Computed values

CoMn$_2$V (P4/mmm) | DFT (r2SCAN) | CIE L*: 77 | a* (CIELAB colour): -1 | b* (CIELAB color): -3 | chroma C*: 3
PuInBr$_4$ (C2/c) | r2SCAN+rVV10 | electron effective mass: 21.00 m₀
LuSc$_3$B$_4$O$_{12}$ (P$\bar{1}$) | DFT (r2SCAN) | n-type DOS effective mass: 1.9 m₀ | effective density of states in the conduction band at 300 K: 6.8e+19 cm^-3 | energy of the next conduction band above the lowest one: 0.07 eV | hole effective mass m$_p$*: 2.3 m₀ | m$_{dh}$*: 4.2 m₀ | effective density of states for holes at T = 300 K: 2.2e+20 cm^-3
K$_6$GeBr$_8$ (R$\bar{3}$) | r2SCAN+rVV10 | K 3p orbital occupancy per atom: 6.0 | VBM-referenced center of mass of the occupied K 3p partial DOS: -12.40 eV | Ge 4s orbital occupancy per atom: 2.0 | VBM-referenced center of mass of the occupied Ge 4s partial DOS: -5.81 eV | Ge 4p orbital occupancy per atom: 1.6 | Br 4p orbital occupancy per atom: 5.7
VTi$_8$Sb$_2$ (Immm) | DFT (r2SCAN) | DOS at E$_F$ with SOC: 0.71 per eV per atom
ordered KMg$_{0.5}$Cd$_{0.5}$Sb (P$\bar{4}$m2) | r2SCAN+rVV10 | electric field gradient (EFG) V$_{zz}$ at potassium nuclei: 0.41 ×10²¹ V/m² | quadrupole asymmetry parameter for potassium: 0.72 | magnitude of e²qQ/h at the K site: 0.597 MHz | highest ν$_{NQR}$(K): 0.324 MHz | electric field gradient (EFG) V$_{zz}$ at magnesium nuclei: -0.194 ×10²¹ V/m² | quadrupole asymmetry parameter for magnesium: 0.00
IrCuCa$_2$O$_6$ (P$\bar{1}$) | r2SCAN+U | convex hull distance ΔE$_{hull}$: 28 meV per atom | mass density: 6.15 g cm⁻³ | formation energy with SOC: -1.889 eV/atom
AlFeTa$_6$ (Pm$\bar{3}$) | DFT (r2SCAN) (remark: metallic, and in good metals electrons carry most of the heat) | Pugh's ratio B/G: 1.97 | speed of longitudinal sound waves: 4.69 km/s | S-wave velocity V$_S$: 2.58 km/s | average sound speed v$_{avg}$: 2.88 km/s | Θ$_D$: 334 K | minimum lattice thermal conductivity κ$_{min}$: 0.83 W/m·K
Sr2CuO2Se (P4/mmm) | hybrid DFT (HSE06) | maximum absolute local magnetic moment on Cu (atomic-sphere integration): 0.67 μ_B
C8H10O3 (P-1) | r2SCAN+rVV10 | effective mass of electrons at an angle of 14° to [11$\bar{1}$]: 3.1 m₀ | effective mass of electrons at an angle of 15° to [111]: 5.2 m₀ | effective mass of electrons at an angle of 23° to [1$\bar{1}$0]: 10 m₀
ReK$_2$F$_6$ (P$\bar{3}$m1) | hybrid DFT (HSE06) | computed band gap: 4.10 eV
Pd$_2$RbSe$_3$ (R$\bar{3}$m) | r2SCAN+rVV10 | Rb 4p orbital occupancy per atom: 6.0 | VBM-referenced center of mass of the occupied Rb 4p partial DOS: -10.93 eV | Pd 4d orbital occupancy per atom: 8.9 | VBM-referenced center of mass of the occupied Pd 4d partial DOS: -2.55 eV | Se 4p orbital occupancy per atom: 4.5 | VBM-referenced center of mass of the occupied Se 4p partial DOS: -2.53 eV
Zn$_4$Cu$_8$Y (I4/mmm) | DFT (r2SCAN) | intensity reflection coefficient at 450 nm: 60 % | intensity reflection coefficient at 550 nm: 67 % | intensity reflection coefficient at 633 nm: 79 % | intensity reflection coefficient at 650 nm: 80 %
Ba7Pd(BO3)6 (R-3) | r2SCAN shifted to the HSE06 gap | refractive index in the long-wavelength limit: 1.92 | ε$_∞$: 3.70 | index of refraction at 589 nm: 2.03 | Δn(λ → ∞): 0.030 | double refraction for 589 nm light: 0.053 | ν$_d$: 7.5
MgPtAg2 (P4/mmm) | DFT (r2SCAN) | 400–700 nm absorption cross section per volume of a sphere in water in the small-particle limit: 23 μm²/μm³ | 700–1350 nm absorption cross section per volume of a sphere in water in the small-particle limit: 3.2 μm²/μm³
Y4AgIn3 (P4/mmm) | DFT (r2SCAN) | mean net atomic charge of Y from Bader analysis: 1.47 e | mean net atomic charge of Ag from Bader analysis: -1.55 e | mean net atomic charge of In from Bader analysis: -1.44 e
CuPtCl5 (C2/c) | r2SCAN+U+rVV10 | mean atoms-in-molecules (AIM) basin volume for Cu: 14.1 Å3 | mean atoms-in-molecules (AIM) basin volume for Pt: 15.2 Å3 | mean atoms-in-molecules (AIM) basin volume for Cl: 26.6 Å3
V$_5$NbSb$_2$ (P$\bar{4}$m2) | DFT (r2SCAN) | shear modulus: 84.4 GPa | Young's modulus of elasticity: 219 GPa | Poisson's ratio: 0.30 | mass density: 7.95 g cm⁻³ | bulk modulus (K): 183 GPa | universal elastic anisotropy (A$_U$): 0.44
Sc4CSb2 (I4/mmm) | DFT (r2SCAN) | unscreened free-carrier plasma energy ħω_p: 2.66 eV | lowest of the three principal unscreened plasma energies: 2.26 eV | lowest plasmon energy ħω_pl: 15.98 eV | absorptance averaged over the solar spectrum in the opaque limit: 57 % | visible light transmittance of a 10 nm film: 43 % | hyperbolic window width: 0.00 eV
BaZnCo2F8 (P-1) | r2SCAN+U | effective mass of electrons at an angle of 20° to [1$\bar{1}$1]: 0.83 m₀ | effective mass of electrons at an angle of 16° to [111]: 1.0 m₀ | effective mass of electrons at an angle of 19° to [10$\bar{1}$]: 1.2 m₀
IrCrGaO$_6$ (P4$_2$nm) | r2SCAN+U shifted to the HSE06 gap | RI at 589 nm (polarization ⊥ c): 1.15 | index of refraction for c-polarized light (589 nm): 1.94
SnCdSr$_2$Cl$_8$ (P2/m) | r2SCAN+rVV10 | VBM-referenced center of mass of the occupied Cl 3p partial DOS: -2.37 eV
YHfGe (I4/mmm) | DFT (r2SCAN) | μ_Y: 0.26 μ_B | μ_Hf: 0.38 μ_B | μ_Ge: -0.04 μ_B
Pt$_7$Ti (I4/mmm) | DFT (r2SCAN) | electric field gradient (EFG) V$_{zz}$ at titanium nuclei: -1.10 ×10²¹ V/m² | quadrupole asymmetry parameter for titanium: 0.00 | magnitude of e²qQ/h at the Ti site: 6.57 MHz | highest ν$_{NQR}$(Ti): 1.41 MHz
Ni$_5$Cr$_3$ (Cmmm) | DFT (r2SCAN) | electronic density of states at the Fermi level N(E$_F$): 0.95 per eV per atom
KPu2F8 (C2/m) | DFT (r2SCAN) (remark: metallic, and in good metals electrons carry most of the heat) | Pugh's ratio B/G: 2.42 | speed of longitudinal sound waves: 3.61 km/s | S-wave velocity V$_S$: 1.87 km/s | average sound speed v$_{avg}$: 2.09 km/s | Θ$_D$: 252 K | minimum lattice thermal conductivity κ$_{min}$: 0.67 W/m·K
MoNb$_6$ (C2/m) | DFT (r2SCAN) | bare plasma frequency ω$_{pl}$: 6.99 eV | root-mean-square Fermi velocity: 5.31 ×10⁵ m/s | interconnect figure of merit ρλ: 5.79 ×10⁻¹⁶ Ω m² | lowest plasma frequency ω$_p$: 6.24 eV | highest plasma frequency ω$_p$ in any direction: 7.90 eV | figure of merit ρλ along the optimal transport axis: 4.45 ×10⁻¹⁶ Ω m²
olivine FeLiAsO$_4$ | r2SCAN+U shifted to the HSE06 gap | refractive index n$_a$ at 589 nm: 1.84 | index of refraction along b at a wavelength of 589 nm: 1.82 | index of refraction for c-polarized light (589 nm): 1.88
IrNiCrV (Pmmm) | DFT (r2SCAN) | average vanadium spin moment with its induced spin polarisation included: 0.76 μ_B | average chromium spin moment with its induced spin polarisation included: 2.17 μ_B
InBaNaSe$_3$ (Cmcm) | hybrid DFT (HSE06) | computed band gap: 1.99 eV
Ga$_4$Cu$_2$Mg$_3$ (C2/m) | DFT (r2SCAN) | electronic density of states at the Fermi level N(E$_F$): 0.28 per eV per atom
C$_{13}$H$_9$Cl$_2$N$_5$O$_2$S (P$\bar{1}$) | r2SCAN+rVV10 shifted to the HSE06 gap | refractive index in the long-wavelength limit: 1.80 | ε$_∞$: 3.26 | index of refraction at 589 nm: 1.85 | Δn(λ → ∞): 0.283 | double refraction for 589 nm light: 0.315 | ν$_d$: 23